First-principles data

At the hybrid DFT (HSE06) level, a near-interface Ga vacancy, SiO<sub>2</sub> on the polar faces of Al<sub>0.25</sub>Ga<sub>0.75</sub>N (5.8 Å into the Al<sub>0.25</sub>Ga<sub>0.75</sub>N from interface 1, the metal face, (0001), of Al<sub>0.25</sub>Ga<sub>0.75</sub>N against SiO<sub>2</sub>, site bonded to 4 N) (remark: one site in one model; a metastable level; the defect moves or rebonds away from this site; a broken-symmetry spin state; this method missed its lab check) shows a +2/+1 trap level above the Al<sub>0.25</sub>Ga<sub>0.75</sub>N valence band edge of 0.84 eV, a conduction band minimum of Al<sub>0.25</sub>Ga<sub>0.75</sub>N minus the (+2/+1) charge transition level of 2.88 eV, a trap energy E<sub>T</sub> − E<sub>V</sub> for the +2/+1 transition, with respect to the a-SiO<sub>2</sub> valence band of 1.73 eV and a depth of the (+2/+1) defect level below the conduction band edge of amorphous SiO<sub>2</sub> of 5.74 eV.
At the r2SCAN ΔSCF on r2SCAN+rVV10 geometries level, a C atom (bonded to 2 H and 2 F) of intact adsorbed CH2F2 on OH-terminated amorphous HfO<sub>2</sub> (6.7 OH nm⁻²) (adsorbed at an areal density of 0.84/nm²) (remark: its lab check passed, but had no case like this; one small patch, and a learned potential made the glass; less sure, as electrons probably drifted into a level that the hole pulls down) shows a C 1s binding energy (referenced to the vacuum level of the adsorbate-free surface, calibrated to one measured line) of 294.92 eV.
At the HSE06 on r2SCAN geometries level, InAlP2 (P-4m2) with Zn on 6.25% of the In sites (6.8×10²⁰ cm⁻³) (ordered alloy, periodic array of neutral dopants, at the undoped r2SCAN lattice, no spin-orbit coupling) (remark: not checked against measurements) shows a hole Fermi energy (E<sub>v</sub> − E<sub>F</sub>) with the acceptors replaced by host atoms and their holes compensated by jellium of 0.233 eV.
At the PBEsol + Landauer transport level, Sn solute at a symmetric Σ11 (113)/[1-10] tilt boundary in BCC Mo (replacing Mo, 3.04 solute atoms per nm²) (remark: the same calculation in r2SCAN missed its lab check on pure metals' clean boundaries; may not be converged) shows an excess specific resistance relative to the clean boundary of 0.135 fΩ m², a RA product of 0.951 fΩ m², an average reflection probability R of 54.5 % and a G/A (Landauer) of 0.5726 ×10¹⁵ S/m².
At the DFT (r2SCAN) level, a substitutional Te impurity paired with a substitutional Zn impurity in diamond cubic silicon [Fd-3m, No. 227] (most stable geometry for each charge state) shows a minimum principal component of the elastic dipole tensor for q = 0 (positive = expansive) of 7.3 eV, a second-largest principal component of the elastic dipole tensor for charge state 0 (positive if the defect expands the lattice) of 8.8 eV and a largest principal value of the elastic dipole tensor in charge state 0 (positive for lattice expansion) of 8.8 eV.
At the RPBE on r2SCAN geometries level, Mg diffusion via vacancies in Ti<sub>5</sub>Si<sub>3</sub> (pentatitanium trisilicide) [P6<sub>3</sub>/mcm, No. 193] (Ti-substitutional, in a pair with V_Ti, rich limits at Δμ<sub>i</sub> = 0 or zero vacancy formation energy, whichever is reached first, without other compounds) (remark: the same calculation in r2SCAN missed its lab check; a structure wasn't relaxed in its final electronic state; diffusion in real samples may be far faster) shows an activation energy of diffusion with equilibrium vacancies, Ti-rich of 5.14 eV and an activation energy of diffusion with equilibrium vacancies, Si-rich of 3.94 eV.
At the DFT (PBEsol) level, tetragonal P42/nmc HfO<sub>2</sub> with Y substituting 12.5% of the cation sites and charge-compensating vacancies on 3.12% of the O sites (polar-phase (111) in-plane lattice, ε<sub>∥</sub> = +2%, this phase in its lowest-energy epitaxial orientation, single quasirandom Hf<sub>28</sub>Y<sub>4</sub>O<sub>62</sub> supercell) (remark: the same calculation in r2SCAN+rVV10 missed its lab check; the tetragonal cell is distorted, and is tetragonal only on average) shows an energy above the polar Pca2_1 film of -10.5 meV per formula unit.
At the DD-r2SCAN level, Al-site Zn paired with Al-site Zn in w-aluminum nitride (most stable geometry for each charge state) (remark: the spin is unsure; its two charges lie on unlike sites or axes; not checked against measurements) shows a (1+/0) thermodynamic transition level above the valence band edge of 0.69 eV, a pressure coefficient of the (+1/0) transition level relative to the valence band maximum of 2 meV/GPa and a pressure coefficient of E<sub>C</sub> − ε(+1/0) of 42 meV/GPa.